1. Na2NiPbO4 [#10], F_O center (next to 3 Na, 2 Ni and 1 Pb), with 6.25% fluorine: DFT (PBEsol) net spin magnetisation per cell 8.944 μ_B, maximum site-projected spin moment 1.589 μ_B
2. Ba2ZrTiO6 [P4mm], Ta substituting for Zr, 1 in 4: DFT (PBEsol) (remark: doubtful) net spin magnetisation per cell 0.259 μ_B, maximum site-projected spin moment 0.033 μ_B
3. Cd3SeTe2 [#9], Sb_Se center, site fraction 1/6: DFT (r2SCAN) (remark: doubtful: the moment doesn't fit the electron count, so bands are partly filled on this k-mesh) net spin magnetisation per cell 0.782 μ_B, maximum site-projected spin moment 0.187 μ_B
4. indium tantalate [#65], V_Ta^{0} center, cell size N_atoms = 24: LC-ωPBE net spin magnetisation per cell 5 μ_B, maximum site-projected spin moment 0.887 μ_B
5. 2H-YCuO2, Si_Cu center, with 12.5% silicon: r2SCAN+D3(BJ) net spin magnetisation per cell 1 μ_B, maximum site-projected spin moment 0.086 μ_B
6. chalcopyrite CuInSe2 [I-42d], Gd substituting for In, 1 in 8: DFT (r2SCAN) net spin magnetisation per cell 7 μ_B, maximum site-projected spin moment 6.804 μ_B
7. Ba2Mg2Sb2O [#194], V_Ba^{0} center (3-fold site), cell size N_atoms = 42: DFT (r2SCAN) (remark: doubtful: the moment doesn't fit the electron count, so bands are partly filled on this k-mesh) net spin magnetisation per cell 0.889 μ_B, maximum site-projected spin moment 0.049 μ_B
8. cinnabar-type mercury telluride, vanadium-for-mercury substitution, site fraction 1/12: DFT (r2SCAN) net spin magnetisation per cell 3 μ_B, maximum site-projected spin moment 2.698 μ_B
9. CaSnAs2O8 [#12], V_Ca^{0} center, cell size N_atoms = 48: DFT (PBEsol) net spin magnetisation per cell 2 μ_B, maximum site-projected spin moment 0.329 μ_B
10. Ga2AlAs3 [R3], Ge substituting for Al (site 1 of 2), 1 in 8: hybrid DFT (HSE06) (remark: doubtful) net spin magnetisation per cell 0.250 μ_B, maximum site-projected spin moment 0.033 μ_B
11. wurtzite gallium arsenide [#186], Mo_Ga center, site fraction 1/18: DFT (r2SCAN) net spin magnetisation per cell 1 μ_B, maximum site-projected spin moment 0.764 μ_B
12. wolframite-type GaTaO4 [P2/c], Re substituting for Ta, 1 in 4: SOGGA net spin magnetisation per cell 2 μ_B, maximum site-projected spin moment 1.442 μ_B